Computed values

[TPSS] orthorhombic AlB2N3 (Cmcm) (remark: doubtful): hole mass (harmonic mean over directions) = 1.000 m_e